First-principles data

r2SCAN meta-GGA gives a freestanding 3.05 nm (10-10) film of tantalum nitride (P-6m2) (24 atomic layers thick, different top and bottom surfaces, topmost layer Ta, current flow along [0001] at 300 K, from projections on atom-centered spheres) a relative contribution of atomic layer 19 from the top (tantalum) to the ballistic conductance of 2.2 %, a relative contribution of atomic layer 20 from the top (nitrogen) to the ballistic conductance of 0.8 %, a relative contribution of atomic layer 21 from the top (tantalum) to the ballistic conductance of 8.4 %, a relative contribution of atomic layer 22 from the top (nitrogen) to the ballistic conductance of 0.7 %, a relative contribution of atomic layer 23 from the top (tantalum) to the ballistic conductance of 8.3 % and a relative contribution of atomic layer 24 from the top (nitrogen) to the ballistic conductance of 5.7 %.